DFT results

r²SCAN shifted to the HSE06 gap predicts that F6PbZn2 [P-31m, No. 162] has a n_∞ of 1.61, a high-frequency dielectric constant of 2.60, a real part of the complex refractive index at 589 nm of 1.63, a Δn (long-wavelength limit) of 0.005, a birefringence Δn at 589 nm of 0.006 and an Abbe number of 45.

r²SCAN+rVV10 shifted to the HSE06 gap gives Cl4CuK [P21/c, No. 14] a n_∞ of 2.18, a high-frequency dielectric constant of 4.74, a real part of the complex refractive index at 589 nm of 3.23, a Δn (long-wavelength limit) of 0.239, a birefringence Δn at 589 nm of 0.879 and a photon energy at which the direct absorption coefficient reaches 1 μm⁻¹ of 2.01 eV.

r²SCAN+rVV10 shifted to the HSE06 gap gives Br8FrIn3 [P-3m1, No. 164] a n_∞ of 1.78, a high-frequency dielectric constant of 3.16, a real part of the complex refractive index at 589 nm of 1.86, a Δn (long-wavelength limit) of 0.073, a birefringence Δn at 589 nm of 0.107 and an Abbe number of 10.

r²SCAN+rVV10 shifted to the HSE06 gap predicts that K3TmBi2S6 [C2/m] has a n_∞ of 2.53, a high-frequency dielectric constant of 6.42, a real part of the complex refractive index at 589 nm of 2.74, a Δn (long-wavelength limit) of 0.225, a birefringence Δn at 589 nm of 0.307 and an Abbe number of 9.3.

r²SCAN shifted to the HSE06 gap predicts that Be2CsF8Tl [C2/m, No. 12] has a n_∞ of 1.44, a high-frequency dielectric constant of 2.07, a real part of the complex refractive index at 589 nm of 1.45, a Δn (long-wavelength limit) of 0.016, a birefringence Δn at 589 nm of 0.017 and an Abbe number of 60.

r²SCAN+rVV10 shifted to the HSE06 gap gives K4Ce3PuS8 [R-3m] a n_∞ of 2.04, a high-frequency dielectric constant of 4.17, a real part of the complex refractive index at 589 nm of 2.11, a Δn (long-wavelength limit) of 0.140, a birefringence Δn at 589 nm of 0.178 and a photon energy at which the direct absorption coefficient reaches 1 μm⁻¹ of 2.60 eV.

r²SCAN shifted to the HSE06 gap predicts that In2K2O6Pb [C2/m, No. 12] has a n_∞ of 1.89, a high-frequency dielectric constant of 3.56, a real part of the complex refractive index at 589 nm of 1.94, a Δn (long-wavelength limit) of 0.116, a birefringence Δn at 589 nm of 0.128 and an Abbe number of 20.

r²SCAN+U shifted to the HSE06 gap gives Tl2UF7 [C2/c] a n_∞ of 1.74, a high-frequency dielectric constant of 3.02, a real part of the complex refractive index at 589 nm of 1.77, a Δn (long-wavelength limit) of 0.040, a birefringence Δn at 589 nm of 0.045 and an Abbe number of 31.

r²SCAN shifted to the HSE06 gap + SOC gives Bi2Mg2Sr [I4/mmm, No. 139] a n_∞ of 3.97, a high-frequency dielectric constant of 15.7, a real part of the complex refractive index at 589 nm of 4.38, a Δn (long-wavelength limit) of 0.753, a birefringence Δn at 589 nm of 0.089 and a photon energy at which the direct absorption coefficient reaches 1 μm⁻¹ of 0.61 eV.

r²SCAN+rVV10 shifted to the HSE06 gap gives Sr5SnSe6 [C2/m] a n_∞ of 2.40, a high-frequency dielectric constant of 5.76, a real part of the complex refractive index at 589 nm of 2.57, a Δn (long-wavelength limit) of 0.003, a birefringence Δn at 589 nm of 0.006 and an Abbe number of 10.

r²SCAN+rVV10 shifted to the HSE06 gap gives AgBiSe3Sn [P21/m, No. 11] a n_∞ of 4.02, a high-frequency dielectric constant of 16.1, a real part of the complex refractive index at 589 nm of 5.64, a Δn (long-wavelength limit) of 0.639, a birefringence Δn at 589 nm of 1.744 and a photon energy at which the direct absorption coefficient reaches 1 μm⁻¹ of 1.40 eV.

r²SCAN shifted to the HSE06 gap predicts that LaO6PaRa2 [Fm-3m, No. 225] has a n_∞ of 1.97, a high-frequency dielectric constant of 3.87, a real part of the complex refractive index at 589 nm of 2.00, an Abbe number of 39, a photon energy at which the direct absorption coefficient reaches 1 μm⁻¹ of 5.65 eV and a calculated blueshift of the absorption onset from the bandgap of 0.76 eV.

r²SCAN+U shifted to the HSE06 gap gives Cs2F12Ni3Pd [R-3m, No. 166] a n_∞ of 1.75, a high-frequency dielectric constant of 3.07, a real part of the complex refractive index at 589 nm of 1.95, a Δn (long-wavelength limit) of 0.095, a birefringence Δn at 589 nm of 0.074 and a photon energy at which the direct absorption coefficient reaches 1 μm⁻¹ of 1.87 eV.

r²SCAN shifted to the HSE06 gap gives Cr2InKO8 [R-3, No. 148] a n_∞ of 2.04, a high-frequency dielectric constant of 4.14, a real part of the complex refractive index at 589 nm of 2.12, a Δn (long-wavelength limit) of 0.046, a birefringence Δn at 589 nm of 0.053 and an Abbe number of 17.

r²SCAN shifted to the HSE06 gap predicts that Sr6Ir(CN2)2N3 [P21212] has a n_∞ of 2.39, a high-frequency dielectric constant of 5.73, a real part of the complex refractive index at 589 nm of 2.72, a Δn (long-wavelength limit) of 0.329, a birefringence Δn at 589 nm of 0.568 and a photon energy at which the direct absorption coefficient reaches 1 μm⁻¹ of 1.72 eV.

r²SCAN shifted to the HSE06 gap + SOC predicts that AlBiO8P2 [C2/m, No. 12] has a n_∞ of 1.85, a high-frequency dielectric constant of 3.42, a real part of the complex refractive index at 589 nm of 1.89, a Δn (long-wavelength limit) of 0.080, a birefringence Δn at 589 nm of 0.084 and an Abbe number of 32.